compound; space group; case; theory; remark; energy of substitution [eV]
ordered SnS₁.₅Te₀.₅; #156; As substituting for S (As(S)) (site 2 of 3), substitution level 1/12; PBEsol+D3; doubtful: it includes the strain energy of another functional's geometry; 1.35
ordered Cd₀.₅Zn₀.₅Se; #156; I substituting for Se (I(Se)) (next to 3 Cd and 1 Zn), substitution level 1/18; GGA-PBE; -; 1.19